Crystal; Case; Functional; Remark; Total spin population on the La atoms [electrons]; Total spin population on the O atoms [electrons]; Total spin population on the Si atoms [electrons]; Total spin population on the Zr atoms [electrons]
A-La2O3; zirconium–silicon defect pair (ZrLa–SiLa), charge +1, spin 1/2, about Cs symmetry; DD-PBE0 on HSE06 geometries; this charge is never the stable one; 0.14; 0.33; 0.01; 0.52